Simulation summary

According to PBE0-D3(BJ)//ωB97X-D3(BJ), gaseous TaHF4 (name: tetrafluorohydridotantalum) (remark: not checked against measurements) has a vertical IP of 12.69 eV, an adiabatic ionization potential with rearrangement of the cation of 10.10 eV, a VEA of 0.40 eV, an adiabatic electron affinity of 1.10 eV and a vertical detachment energy (VDE) of the anion of 2.18 eV.

At the r2SCAN-D4//ωB97X-D3(BJ) level, gaseous ClO3 (name: chlorine trioxide) (remark: not checked against measurements) shows a vertical IP of 12.00 eV, an adiabatic IE of 11.00 eV, a VEA of 3.00 eV and a vertical detachment energy (VDE) of the anion of 4.13 eV.

At the ωB97M-V//ωB97X-D3(BJ) level, gaseous SnF2 (name: tin difluoride) (remark: not checked against measurements) shows a vertical IP of 11.29 eV, an adiabatic IE of 11.05 eV, a VEA of 0.92 eV, an adiabatic electron affinity of 1.07 eV and a vertical detachment energy (VDE) of the anion of 1.18 eV.

According to ωB97M-V//ωB97X-D3(BJ), gaseous SiCl3(OAc) (name: (acetato)trichlorosilane) (remark: not checked against measurements) has a vertical IP of 10.89 eV, an adiabatic IE of 10.19 eV, an adiabatic electron affinity of 0.52 eV and a vertical detachment energy (VDE) of the anion of 2.72 eV.

At the PBE0-D3(BJ)//ωB97X-D3(BJ) level, gaseous SiCl2(PMe3) (name: dichloro(trimethylphosphine)silicon) (remark: not checked against measurements) shows a vertical IP of 7.64 eV, an adiabatic IE of 6.91 eV, an adiabatic electron affinity of 0.21 eV and a vertical detachment energy (VDE) of the anion of 2.17 eV.

At the r2SCAN-D4//ωB97X-D3(BJ) level, gaseous Zn(acac) (name: (acetylacetonato)zinc) (remark: not checked against measurements) shows a vertical IP of 7.56 eV, an adiabatic IE of 6.92 eV, a VEA of 0.78 eV, an adiabatic electron affinity of 1.25 eV and a vertical detachment energy (VDE) of the anion of 2.29 eV.

At the CCSD(T)//ωB97X-D3(BJ) level, gaseous Si2Me6 (name: hexamethyldisilane) (remark: not checked against measurements) shows a vertical IP of 8.78 eV and an adiabatic IE of 7.87 eV.

At the ωB97M-V//ωB97X-D3(BJ) level, gaseous AlCpH2 (name: (cyclopentadienyl)dihydridoaluminium) (remark: not checked against measurements) shows a vertical IP of 8.52 eV and an adiabatic IE of 8.24 eV.

According to ωB97M-V//ωB97X-D3(BJ), gaseous SiCl(NH2)3 (name: triaminochlorosilane) (remark: not checked against measurements) has a vertical IP of 9.58 eV and an adiabatic IE of 9.00 eV.

According to ωB97M-V//ωB97X-D3(BJ), gaseous SnCl (name: tin monochloride) (remark: not checked against measurements) has a vertical IP of 7.23 eV, an adiabatic IE of 7.16 eV, a VEA of 1.16 eV, an adiabatic electron affinity of 1.30 eV and a vertical detachment energy (VDE) of the anion of 1.39 eV.

At the ωB97M-V//ωB97X-D3(BJ) level, gaseous MoCpF2 (name: (cyclopentadienyl)difluoromolybdenum) (remark: not checked against measurements; a ground state's spin is unsure) shows a vertical IP of 7.75 eV, an adiabatic IE of 7.09 eV, a VEA of 1.09 eV and an adiabatic electron affinity of 1.33 eV.

At the ωB97M-V//ωB97X-D3(BJ) level, gaseous RuCl(OH) (name: chloro(hydroxo)ruthenium) (remark: not checked against measurements) shows a vertical IP of 9.91 eV, an adiabatic IE of 9.18 eV, a VEA of 1.98 eV, an adiabatic electron affinity of 2.11 eV and a vertical detachment energy (VDE) of the anion of 2.20 eV.

At the r2SCAN-D4//ωB97X-D3(BJ) level, gaseous WOBr4 (name: tetrabromooxotungsten) (remark: not checked against measurements) shows a vertical IP of 9.49 eV, an adiabatic ionization potential with rearrangement of the cation of 9.26 eV, a VEA of 3.31 eV, an adiabatic electron affinity of 3.51 eV and a vertical detachment energy (VDE) of the anion of 3.59 eV.

According to ωB97M-V//ωB97X-D3(BJ), gaseous AlMe2Ph (name: dimethyl(phenyl)aluminium) (remark: not checked against measurements) has a vertical IP of 9.02 eV, an adiabatic IE of 8.60 eV, an adiabatic electron affinity of 0.02 eV and a vertical detachment energy (VDE) of the anion of 0.75 eV.

According to ωB97M-V//ωB97X-D3(BJ), gaseous MnCl(CO)3 (name: tricarbonylchloromanganese) (remark: not checked against measurements; the double hybrid and the other functionals disagree) has a vertical IP of 9.24 eV and a vertical detachment energy (VDE) of the anion of 2.21 eV.

At the CCSD(T)//ωB97X-D3(BJ) level, gaseous BiCl (name: bismuth monochloride) (remark: not checked against measurements) shows a vertical IP of 8.17 eV, an adiabatic IE of 8.18 eV, a VEA of 1.43 eV, an adiabatic electron affinity of 1.65 eV and a vertical detachment energy (VDE) of the anion of 1.64 eV.

According to CCSD(T)//ωB97X-D3(BJ), gaseous AlOF2 (name: difluorooxoaluminium) (remark: not checked against measurements) has a vertical IP of 12.97 eV, an adiabatic IE of 12.01 eV, a VEA of 3.00 eV, an adiabatic electron affinity of 3.42 eV and a vertical detachment energy (VDE) of the anion of 3.88 eV.

At the B2GP-PLYP-D3(BJ)//ωB97X-D3(BJ) level, gaseous Ru(CO)2 (name: dicarbonylruthenium) (remark: not checked against measurements) shows a vertical IP of 7.89 eV, an adiabatic IE of 7.82 eV, an adiabatic electron affinity of 1.38 eV and a vertical detachment energy (VDE) of the anion of 2.25 eV.

According to ωB97M-V//ωB97X-D3(BJ), gaseous n-C4H10 (name: butane) has a vertical IP of 11.34 eV and an adiabatic IE of 10.13 eV.

At the PBE0-D3(BJ)//ωB97X-D3(BJ) level, gaseous TiHF3 (name: trifluorohydridotitanium) (remark: not checked against measurements) shows a vertical IP of 12.29 eV, an adiabatic ionization potential with rearrangement of the cation of 9.41 eV, a VEA of 0.84 eV, an adiabatic electron affinity of 1.55 eV and a vertical detachment energy (VDE) of the anion of 2.25 eV.

According to PBE0-D3(BJ)//ωB97X-D3(BJ), gaseous GaMeI2 (name: diiodo(methyl)gallium) has a vertical IP of 9.07 eV.

According to PBE0-D3(BJ)//ωB97X-D3(BJ), gaseous SiH(NsBu2) (name: (di-sec-butylamido)hydridosilicon) (remark: not checked against measurements) has a vertical IP of 7.92 eV and an adiabatic IE of 7.30 eV.

At the B2GP-PLYP-D3(BJ)//ωB97X-D3(BJ) level, gaseous SiH2(OtBu) (name: (tert-butoxo)dihydridosilicon) (remark: not checked against measurements) shows a vertical IP of 7.66 eV, an adiabatic IE of 6.57 eV, a VEA of 0.36 eV, an adiabatic electron affinity of 1.10 eV and a vertical detachment energy (VDE) of the anion of 1.80 eV.

According to PBE0-D3(BJ)//ωB97X-D3(BJ), gaseous LiCl (name: lithium chloride) (remark: not checked against measurements) has a vertical IP of 9.94 eV, an adiabatic IE of 9.65 eV, a VEA of 0.64 eV and a vertical detachment energy (VDE) of the anion of 0.72 eV.